Simulation summary

Formula, Space group, System, Functional, Remark, Result
"SiO2(101) (α-cristobalite, 4.9 single silanols/nm²)", -, "band of the torsion of OH bonded to Si (one mode per cell) at the reacting site before the step O-HfI3* + H → O-HfI2* + HI (earlier: HfI4 binds at O-H and loses I as HI), lateral cell size 1.6 nm²", rev-vdW-DF2, such values missed their lab check in r2SCAN+rVV10, ν̃_harm 449 cm^-1
hexagonal La2O3, P-3m1, "Si on La's site next to Zr on La's site, charge +2, C1 but nearly Cs symmetry, local vibrational mode: the 2nd highest of 4 found about its light atoms", r2SCAN, "its lab check passed, but had no case like this", ν_harm 831 cm^-1; ω_harm (defect ²⁸Si → ³⁰Si) 820 cm^-1
diamond-cubic Ge, -, "F_i–O_i complex, at the measured lattice, charge +1, Cs symmetry, local vibrational mode: the highest of 4, an asymmetric Ge-O-Ge stretch", RPBE, -, harmonic frequency calculated in the 64-atom host supercell with one k-point 681 cm^-1
β-Si3N4(0001) with 6.0 NH2/nm² and 6.0 NH/nm², -, "band of the antisymmetric N-H stretch of weakly hydrogen-bonded NH2 bonded to Si (5 modes per cell) at the reacting site before the step N-MoF5* + N2H4 → N-MoF4(NHNH2)* + HF (earlier: MoF6 binds at N-H and loses F as HF; one surface proton had also moved), lateral cell size 1.5 nm²", PBEsol, such values missed their lab check in r2SCAN+rVV10, intensity-weighted average harmonic wavenumber 3513 cm^-1
hexagonal GaN, -, "Be_Ga–P_N complex, charge +1, C1 symmetry, local vibrational mode: the 3rd highest of 8, mainly a stretch of P-Be, in a phonon gap", PBEsol at r2SCAN's lattice, "its lab check passed, but had no case like this", ν_harm 504 cm^-1
magnesium oxide (MgO), Fm-3m, "B_Mg–Li_Mg complex, charge 0, Cs symmetry, local vibrational mode: the 3rd highest of 4, mostly of atoms other than the defect's B and Li", HSE06 at r2SCAN's lattice, "its lab check passed, but had no case like this", ν_harm 870 cm^-1
zincblende BAs, -, "As_B–H_i complex, charge 0, C3v symmetry, local vibrational mode: the 2nd highest of 2, a bend or wag of H across its bond to As, 2-fold degenerate", HSE06 at r2SCAN's lattice, -, harmonic frequency calculated in the 64-atom host supercell with one k-point 1012 cm^-1
"aminated monoclinic HfO2(001), with 3.8 bridging NH2 and 3.8 bridging OH per nm²", -, "band of the Mo-O stretch of O bonded to Mo (one mode per cell) at the reacting site after the step N-H* + MoO2Cl2 → N-MoO2Cl* + HCl, 1.1 nm² cell", rev-vdW-DF2, such values missed their lab check in r2SCAN+rVV10; the product may have lower forms, ν̃_harm 983 cm^-1